First-principles data

[revPBE] TiRuO4 (titanium ruthenium oxide) [No. 65], (0 1 0)-oriented surface, 6.7 Å film (remark: doubtful: it includes the strain energy of another functional's geometry): surface energy = 0.37 J/m2
[HSE06@PBE] ordered W0.5Mo0.5S2 [No. 6], two-dimensional structure, 3 layers (remark: doubtful): electron affinity = 3.89 eV
[EAM (force field)] NiAgAl2 intermetallic [No. 160], (11-20)-oriented surface, 4.3 Å film: surface energy = 1.27 J/m2
[SevenNet-0 (machine-learned potential)] ordered LiInTa1.5Nb0.5N4 [No. 21]: highest zone-centre vibration of the computed cell = 527.5 cm⁻¹, energy of mixing from LiInTa2N4 and LiInNb2N4 in the I-4m2 structure = -7.926 meV/atom